{"compound": "MgInGe", "space_group": "F-43m", "method": "GGA-PBE", "lowest optical-branch frequency at the BZ center (negative for an imaginary mode) [1/cm]": 114.2}
{"compound": "ReHfS2Te2", "space_group": "Imm2", "method": "GGA-PBEsol", "density of states within about 0.4 eV of the Fermi energy [states/eV per atom]": 0.475}
{"compound": "WTiGe2Si2", "space_group": "C2", "method": "r²SCAN", "E_form [eV/atom]": -0.21}
{"compound": "MnLiAsO4", "space_group": "I-4", "system": "uniaxial strain ∥ [001]: -1.6%", "method": "PET-OMat-S (machine-learned potential)", "strain energy [meV atom⁻¹]": 0.209, "tension-positive uniaxial stress [GPa]": -0.280}
{"compound": "SnHfS4", "space_group": "P2/m", "system": "+1.5% equibiaxial strain in (100)", "method": "SevenNet-l3i5+D3(BJ) (machine-learned potential)", "lowest optical-branch frequency at the BZ center (negative for an imaginary mode) [1/cm]": 65.55}
{"compound": "WS2", "space_group": "P63/mmc", "system": "constrained to the WSe2 lattice", "method": "LDA", "theoretical lowest direct bandgap [eV]": 1.417, "experiment": "unstrained WS2 (P63/mmc): smallest direct gap 1.98 eV (300 K, A exciton transition energy, exciton binding not added)"}
{"compound": "BiBaLi", "space_group": "P-6m2", "method": "GGA-PBEsol", "theoretical VBM–CBM gap [eV]": 0.30}
{"compound": "MnCaO2", "space_group": "I41/amd", "method": "HSE06", "magnetic moment per atom [μB per atom]": 0.00}
{"compound": "MoW2O9", "space_group": "Cmmm", "method": "PET-OMat-S (machine-learned potential)", "remark": "without LO-TO splitting", "highest optical phonon frequency at Γ [1/cm]": 935}
{"compound": "B1 NaH", "system": "uniaxial strain ∥ [001]: -2.4%", "method": "PBE+D3(BJ)", "theoretical VBM–CBM gap [eV]": 3.89}
{"compound": "ZrSSe", "space_group": "P3m1", "method": "PBE+D3(BJ)", "E_form [eV/atom]": -1.52}
{"compound": "Zn2CoCs3F9", "space_group": "P63/mmc", "method": "PBE+U", "largest local magnetic moment (spin contribution) [μ_B]": 2.800}